Computed values

## the transition state of the gas-phase ligand exchange HfCl4 + BBr3 → HfBrCl3 + BBr2Cl, singlet path, step 1 of 2
ωB97X-D3(BJ) results
interatomic distance R(Hf-Cl) for the bond cleaved during the reaction: 2.41 angstrom
hafnium-chlorine bond order from Mayer analysis for the bond that the reaction breaks: 0.88
interatomic distance R(B-Br) for the bond cleaved during the reaction: 1.98 angstrom
boron-bromine bond order from Mayer analysis for the bond that the reaction breaks: 1.03
hafnium–bromine distance for the bond that the reaction forms: 2.86 angstrom
bond order (Mayer) of the Hf–Br bond formed on going from reactants to products: 0.38

## gas-phase reaction HfCl4 + Si(OH)3(Si(OH)3) → Hf(Si(OH)3)Cl3 + SiCl(OH)3, second reactant: a molecular model of an oxygen vacancy, which is an Si-Si bond; surface modeled: silica
ωB97X-D3(BJ) results
length of the reacting Hf–Cl bond in the first reactant: 2.31 angstrom
Mayer bond index for the Hf-Cl bond that reacts in the first reactant: 1.17
Hirshfeld atomic charge on hafnium in reactant 1: 0.66 e
length of the Si-Si bond of the second reactant that undergoes reaction: 2.32 angstrom
MBO of the reacting Si–Si bond in reactant 2: 0.88
Hirshfeld atomic charge of Si at the reaction center in reactant 2: 0.42 e